First-principles data

At the TASK level, an O vacancy with 2 La in place of 2 Hf beside it near the interface of orthorhombic HfO2(100) on amorphous SiO2 (in orthorhombic HfO2, 0.3 Å from interface 1) (remark: one site in one model; a metastable level in HSE06; the same calculation in HSE06 missed its lab check) shows a transition level above valence band of orthorhombic HfO2 (+1/0) of 0.42 eV, a transition level above valence band of orthorhombic HfO2 (0/-1) of 4.53 eV and a transition level above valence band of orthorhombic HfO2 (-1/-2) of 4.61 eV.